Computed values

According to HSE, a nearest-neighbor Mn_Ga–S_N pair in GaN (charge 0, spin 5/2, about Cs symmetry, nucleus: Ga with 4 N at 1.91 to 1.96 Å, 3.02 Å from the atom with the most spin, mean of 2 alike) (remark: the isotropic part lacks core polarization) has an isotropic ⁶⁹Ga hyperfine coupling a of 6.42 MHz and an axial ⁶⁹Ga hyperfine coupling b (A∥ = a + 2b) of 0.61 MHz.
According to HSE, Al on Ga's site next to Li on Ga's site in β-Ga2O3 in C2/m (charge -1, spin 1/2, on the Ga site with 4 O at a mean 1.84 Å and the Ga site with 6 O at a mean 2.00 Å, about C1 symmetry, nucleus: Ga with 6 O at 1.93 to 2.09 Å, 2.01 Å from the atom with the most spin) (remark: the isotropic part lacks core polarization) has an isotropic ⁶⁹Ga hyperfine coupling a of -67.3 MHz and an axial ⁶⁹Ga hyperfine coupling b (A∥ = a + 2b) of -0.91 MHz.
According to HSE, B on Ga's site next to a vacancy of Ga in zinc-blende GaAs in F-43m (charge 0, spin 3/2, about Cs symmetry, nucleus: Ga with 4 As at 2.44 to 2.49 Å, 2.49 Å from the atom with the most spin, mean of 2 alike) (remark: the ground state is unsure; the isotropic part lacks core polarization) has an isotropic ⁶⁹Ga hyperfine coupling a of -17.8 MHz and an axial ⁶⁹Ga hyperfine coupling b (A∥ = a + 2b) of 1.64 MHz.